Simulation summary

crystal & symmetry & functional & result \\
\hline
SrEuAl3O7 & Cmm2 & r²SCAN & electron density of states mass 12 m_e; effective density of conduction states at 300 K 1e+21 per cm³; distance to the next conduction band of its spin 0.00 eV; distance to the conduction bottom of the other spin 3.92 eV; hole mass 19 m_e; hole density of states mass 9.6 m_e \\
NiK₂Se₂ & Immm & r2SCAN+rVV10 & electron density of states mass 3.3 m_e; effective density of conduction states at 300 K 1.5e+20 per cm³; distance to the next conduction band 2.48 eV; hole mass 2.8 m_e; hole density of states mass 5.6 m_e; effective density of valence states at 300 K 3.3e+20 per cm³ \\
C4H16Br6N2Sn & Pnnm & r2SCAN+rVV10 & electron density of states mass 0.88 m_e; effective density of conduction states at 300 K 2.1e+19 per cm³; distance to the next conduction band 0.15 eV; hole mass 1.8 m_e; hole density of states mass 4.4 m_e; effective density of valence states at 300 K 2.3e+20 per cm³ \\
CsRbN₆ & I422 & r²SCAN & electron density of states mass 1.5 m_e; effective density of conduction states at 300 K 4.6e+19 per cm³; distance to the next conduction band 0.07 eV; hole mass 4.1 m_e; hole density of states mass 5.1 m_e; effective density of valence states at 300 K 2.9e+20 per cm³ \\
KNaIn2Br6 & R3 & r2SCAN+rVV10 & electron density of states mass 1.7 m_e; effective density of conduction states at 300 K 5.6e+19 per cm³; distance to the next conduction band 2.20 eV; hole mass 2.1 m_e; hole density of states mass 6.0 m_e; effective density of valence states at 300 K 3.7e+20 per cm³ \\
Al₂HgO₄ & I4̄ & r²SCAN & electron density of states mass 0.39 m_e; effective density of conduction states at 300 K 6.1e+18 per cm³; hole mass 3.6 m_e; hole density of states mass 12 m_e; effective density of valence states at 300 K 1e+21 per cm³; distance to the next valence band 0.33 eV \\
In₂GeTe₆ & C2/c & r2SCAN+rVV10 & electron density of states mass 2.0 m_e; effective density of conduction states at 300 K 7.3e+19 per cm³; distance to the next conduction band 0.09 eV; hole mass 1.2 m_e; hole density of states mass 1.9 m_e; effective density of valence states at 300 K 6.4e+19 per cm³ \\
TlRbI₂ & R3̄m & r2SCAN+rVV10 & electron density of states mass 0.49 m_e; effective density of conduction states at 300 K 8.7e+18 per cm³; distance to the next conduction band 1.30 eV; hole mass 2.9 m_e; hole density of states mass 4.8 m_e; effective density of valence states at 300 K 2.6e+20 per cm³ \\